First-principles data

Calculations on the gas-phase reaction LaCp2(OEt) → LaCp2 + OEt with PBE0-D3(BJ) yield a length of the La-O bond to the dissociating ligand before dissociation of 2.130 Å, a Wiberg-Mayer bond order to the leaving group (total) of 1.06, a relaxed force constant of the breaking bond of 242 N/m, a QTAIM charge of the leaving ligand in the reactant of -0.70 e and an electronic dissociation energy to frozen fragments of 470 kJ/mol.